First-principles data

## 2H-WSe2 (P63/mmc) doped on the W site to Ta/(Ta + W) = 12.5% (2.0×10²¹ cm⁻³), bulk layered compound, periodic impurities in the neutral charge state, lattice vectors from r2SCAN+rVV10 before doping, SOC off
LAK on r2SCAN+rVV10 geometries results
remark: not checked against measurements
proportion of the CBM wavefunction residing on Ta: 2.3 %
spin splitting at the bottom of the conduction band (E_minority − E_majority): 0.016 eV